DFT results

solid Gd(C5HMe4)3 (C5HMe4 has SMILES Cc1c(C)c(C)[cH-]c1C) (molecular crystal, space group R-3, 2 formula units per primitive cell, hypothetical packing copied from the Y analogue) was studied in rev-vdW-DF2 (remark: this method missed its lab check on differences between like compounds; probably too high, as the crystal has no thermal expansion or disorder), where its ΔS_sub(298 K, 1 bar) equals 237 J/(mol K).